DFT (PBE) run on trigonal CuCo5 in P-3m1, under biaxial strain of +0.8% in the (0001) plane finished: lattice constant a = 2.513 Å, c-axis lattice parameter = 12.27 Å, ρ = 8.864 g/cc, mean NN distance = 2.471 Å, shortest Cu–X distance (X in the first shell) = 2.513 Å, distance from Cu to its farthest first-shell neighbor = 2.574 Å
DFT (PBEsol) run on zinc-blende CdSe finished: computed band-gap energy = 0.47 eV [lab value: band gap 1.7 eV (sphalerite, 300 K, direct)]
DFT-LDA run on TaSiGe2 in P-4m2 (remark: doubtful: the cell isn't fully relaxed) finished: ΔEf = 0.70 eV atom⁻¹
r2SCAN meta-GGA run on monoclinic Al4Ga3InN8 in Cm finished: shortest N–X distance (X in the first shell) = 1.828 Å, distance from N to its farthest first-shell neighbor = 2.128 Å